First-principles data

rhombohedral bismuth selenide was studied in r²SCAN with spin–orbit coupling (remark: The undoped crystal's own electrons and holes change the coefficient by 10 μV/K or more up to 10¹⁸ per cm³ at 300 K, up to 10¹⁹ at 600 K and up to 10²⁰ at 900 K, and the second set's often at heavier doping and lower temperature too. Those values, of which some even have their sign reversed, hang on the gap, and on giving electrons and holes the same relaxation time. r2SCAN usually makes a gap too narrow. HSE06 gives these bands a gap of 0.09 eV), where its Seebeck coefficient at zero doping and T = 600 K equals -34 μV/K and its Seebeck coefficient at zero doping and T = 900 K equals -16 μV/K.
monoclinic ordered In3.5Ga1.5Sn (P2/m) was studied in r²SCAN, where its hull distance equals 91 meV per atom.
Holes in CsH2PO2 (Pnma) was studied in r²SCAN with spin–orbit coupling (remark: The holes are so heavy that they may hop rather than move in bands, which the calculation assumes), where its maximum S²σ/τ at 600 K equals 13 ×10¹⁰ W/(m K² s) and its maximum S²σ/τ at 900 K equals 12 ×10¹⁰ W/(m K² s).
Within r²SCAN+rVV10, monoclinic NdPaSe4 (C2/m) (remark: 4f levels left out) is found to have a formation energy with SOC of -1.755 eV atom⁻¹.
Within r²SCAN+rVV10, the 197Au Mössbauer parameters of tetragonal BaAuSe2 (P4mm) is found to have a Mössbauer quadrupole splitting of gold of 1.97 mm/s, an electric field gradient Vzz at Au of 18.6 ×10²¹ V/m² and a (Vxx − Vyy)/Vzz at the Au site of 0.00.
Within r²SCAN, monoclinic Ba8AuIn2 (C2/m) is found to have an unscreened plasma frequency of 1.29 eV, an rms Fermi velocity ⟨v_F²⟩^(1/2) of 2.12 ×10⁵ m/s, a figure of merit ρ0λ of 65.9 ×10⁻¹⁶ Ω m², a minimum plasma frequency of 0.89 eV, a max. plasma freq. of 1.73 eV and a ρ × λ (best axis) of 39.9 ×10⁻¹⁶ Ω m².
the In(001)/Bi2Se3 monolayer contact was studied in r²SCAN+rVV10 with HSE06 band edges (remark: this method failed a lab check: a barrier's change between two contacts, against spectra), where its Schottky barrier height for electrons equals -0.966 eV and its Schottky barrier height for holes equals 1.738 eV.
Within r²SCAN, tetragonal V2MnCoIr2Al2 (P-4m2) is found to have an elastic anisotropy index Aᵁ of 1.6.